crystal, space group, system, method, remark, result
Y5InGa2, I4/mcm, "neutral Y vacancy (4-fold site), 32-atom cell", DFT-r2SCAN, -, average outward movement of the atoms coordinating the defect site 0.128 angstrom; max. displacement of host atoms 0.202 angstrom
Ca2Pd3AgSb4, P-4m2, "neutral Ca vacancy, 30-atom cell", DFT-r2SCAN, -, average outward movement of the atoms coordinating the defect site 0.000 angstrom; max. displacement of host atoms 0.120 angstrom
IrNiSi, P4/nmm, "Si_Ni[0], 24-atom simulation cell", DFT-r2SCAN, -, average outward movement of the atoms coordinating the defect site -0.005 angstrom; max. displacement of host atoms 0.192 angstrom
Hf3S3Se2Te, P3m1, "Vac_Hf[0] (next to 3 S), 36-atom simulation cell", r2SCAN+D3(BJ), -, average outward movement of the atoms coordinating the defect site -0.049 angstrom; max. displacement of host atoms 0.404 angstrom
Cd4Sn5GeO16, P-1, "Vac_O[0] (site 5 of 8), 26-atom simulation cell", DFT-HSE06, -, average outward movement of the atoms coordinating the defect site -0.113 angstrom; max. displacement of host atoms 0.785 angstrom
InGa3N2As2, Cmm2, "Vac_Ga[0] (site 1 of 2), 32-atom simulation cell", DFT-r2SCAN, doubtful: the result may have an error that comes from the set-up or the analysis, average outward movement of the atoms coordinating the defect site 0.411 angstrom
Sc3In2GaN6, P-3m1, "Vac_Sc[0] (site 2 of 2), 36-atom simulation cell", DFT-r2SCAN, -, average outward movement of the atoms coordinating the defect site 0.153 angstrom; max. displacement of host atoms 0.153 angstrom
Sr3YIr8, Cm, "neutral Ir vacancy (site 3 of 4), 36-atom cell", DFT-r2SCAN, -, average outward movement of the atoms coordinating the defect site 0.072 angstrom; max. displacement of host atoms 0.182 angstrom
MgGeP2O8, C2/m, "Mg_Ge[0], 48-atom simulation cell", DFT-r2SCAN, -, average outward movement of the atoms coordinating the defect site 0.146 angstrom; max. displacement of host atoms 0.185 angstrom
Ti2V2W3, R-3m, "Va_Ti[0], 28-atom simulation cell", DFT-r2SCAN, -, average outward movement of the atoms coordinating the defect site -0.048 angstrom; max. displacement of host atoms 0.267 angstrom
Sc4RhPd2In, R-3m, "neutral In-on-Pd antisite, 32-atom cell", DFT-r2SCAN, -, average outward movement of the atoms coordinating the defect site 0.038 angstrom; max. displacement of host atoms 0.113 angstrom
CaAg2Ge2, I4/mmm, "Ge_Ag[0], 25-atom simulation cell", DFT-r2SCAN, -, average outward movement of the atoms coordinating the defect site -0.045 angstrom; max. displacement of host atoms 0.087 angstrom
Ti3Ga5, Pmmm, "Vac_Ga[0] (site 4 of 4), 32-atom simulation cell", DFT-r2SCAN, -, average outward movement of the atoms coordinating the defect site -0.031 angstrom; max. displacement of host atoms 0.124 angstrom
MgCo6SbAs3, P-6m2, "Sb_Co[0] (4-fold site), 33-atom simulation cell", DFT-r2SCAN, -, average outward movement of the atoms coordinating the defect site 0.364 angstrom; max. displacement of host atoms 0.816 angstrom
Pb8Se3Te5, P2/m, "neutral Pb vacancy (site 3 of 5), 32-atom cell", DFT-r2SCAN, -, average outward movement of the atoms coordinating the defect site 0.042 angstrom; max. displacement of host atoms 0.160 angstrom
La2PdNi3As4, P-4m2, "Pd_Ni[0] (4-fold site), 30-atom simulation cell", DFT-r2SCAN, -, average outward movement of the atoms coordinating the defect site 0.124 angstrom; max. displacement of host atoms 0.129 angstrom
InAl3As4, P3m1, "Al_In[0], 32-atom simulation cell", DFT-r2SCAN, -, average outward movement of the atoms coordinating the defect site -0.129 angstrom; max. displacement of host atoms 0.154 angstrom
Rb2VCl5Br, I4mm, "Va_Br[0], 36-atom simulation cell", DFT-r2SCAN, -, average outward movement of the atoms coordinating the defect site 0.402 angstrom; max. displacement of host atoms 0.402 angstrom
TaNb2Mo2Si10, Fmmm, "neutral Nb vacancy, 45-atom cell", DFT-r2SCAN, -, average outward movement of the atoms coordinating the defect site -0.060 angstrom; max. displacement of host atoms 0.109 angstrom
Nb2Ru3Al, P4/mmm, "Vac_Ru[0] (8-fold site), 24-atom simulation cell", DFT-r2SCAN, -, average outward movement of the atoms coordinating the defect site -0.061 angstrom; max. displacement of host atoms 0.095 angstrom
AgP2VS6, -, "Va_S[0] (site 1 of 3) in a sheet, 20-atom simulation cell", DFT-PBEsol, not the ground state; doubtful: a label or description may not fit the structure that was computed, average outward movement of the atoms coordinating the defect site -0.222 angstrom
HgZn2SSe2, Pm, "neutral Zn vacancy (site 1 of 4), 24-atom cell", DFT-r2SCAN, -, average outward movement of the atoms coordinating the defect site -0.052 angstrom; max. displacement of host atoms 0.132 angstrom
In3Ga3AsSb5, P3m1, "In_Ga[0] (site 3 of 3), 36-atom simulation cell", DFT-r2SCAN, -, average outward movement of the atoms coordinating the defect site 0.131 angstrom; max. displacement of host atoms 0.138 angstrom
Rh3CoNi3Al7, P1, "Co_Ni[0] (next to 8 Al, 2 Co and 4 Rh), 28-atom simulation cell", DFT-r2SCAN, -, average outward movement of the atoms coordinating the defect site -0.010 angstrom; max. displacement of host atoms 0.026 angstrom
Ga4BAs5, R3m, "Vac_As[0] (site 3 of 5), 70-atom simulation cell", DFT-r2SCAN, -, average outward movement of the atoms coordinating the defect site -0.287 angstrom; max. displacement of host atoms 0.354 angstrom
La2CuSi, R3m, "Vac_Si[0], 32-atom simulation cell", DFT-r2SCAN, -, average outward movement of the atoms coordinating the defect site 0.158 angstrom; max. displacement of host atoms 0.287 angstrom
Zr4AuGa, P4/mcc, "Vac_Zr[0], 24-atom simulation cell", DFT-r2SCAN, -, average outward movement of the atoms coordinating the defect site -0.089 angstrom; max. displacement of host atoms 1.436 angstrom
Al4AsSb3, P3m1, "Al_As[0], 72-atom simulation cell", DFT-r2SCAN, -, average outward movement of the atoms coordinating the defect site 0.068 angstrom; max. displacement of host atoms 0.091 angstrom
FeCo2PdNi4, P-4m2, "Fe_Pd[0], 32-atom simulation cell", DFT-r2SCAN, -, average outward movement of the atoms coordinating the defect site -0.033 angstrom; max. displacement of host atoms 0.045 angstrom
WRu2Al, Fm-3m, "Vac_Ru[0], 32-atom simulation cell", DFT-r2SCAN, -, average outward movement of the atoms coordinating the defect site -0.091 angstrom; max. displacement of host atoms 0.146 angstrom
La2Pd3AuGa4, P-4m2, "Vac_Ga[0] (site 2 of 3), 30-atom simulation cell", DFT-r2SCAN, -, average outward movement of the atoms coordinating the defect site -0.099 angstrom; max. displacement of host atoms 0.150 angstrom
TaWSe2Te2, P3m1, "Vac_Ta[0] (next to 6 Se), 36-atom simulation cell", r2SCAN+rVV10, doubtful: the result may have an error that comes from the set-up or the analysis, average outward movement of the atoms coordinating the defect site 0.703 angstrom